{"compound": "interstitial H atom at the Σ11 (113)[1-10] symmetric tilt boundary of fluorite-structured NiSi2", "system": "1 solute atom per 0.72 nm²", "method": "DFT (PBEsol)", "remark": "not checked against measurements", "segregation energy from an interstitial site in bulk NiSi2 (negative if bound) (most stable site) [eV]": -1.02}